First-principles data

[HSE06] Ra4Hf3TiO12 (P4/mmm), carriers: holes: hole mass in HSE06 without spin-orbit coupling, in the lightest direction = 2.65 mₑ, hole mass in HSE06 without spin-orbit coupling, in the heaviest direction = 11.4 mₑ, assured density-of-states mass of the holes in HSE06 without spin-orbit coupling = 2.23 mₑ, complexity factor of the holes in HSE06 without spin-orbit coupling = 3.7, assured complexity factor of the holes in HSE06 without spin-orbit coupling = 1.9, least vertical distance from the holes' band to the next, near its edge, in HSE06 without spin-orbit coupling = 0.00 eV
[HSE06] SnP2Se6 (R3), carriers: holes: hole mass in HSE06 without spin-orbit coupling, in the lightest direction = 0.60 mₑ, assured density-of-states mass of the holes in HSE06 without spin-orbit coupling = 3.74 mₑ, complexity factor of the holes in HSE06 without spin-orbit coupling = 8.5, assured complexity factor of the holes in HSE06 without spin-orbit coupling = 8.5, least vertical distance from the holes' band to the next, near its edge, in HSE06 without spin-orbit coupling = 0.15 eV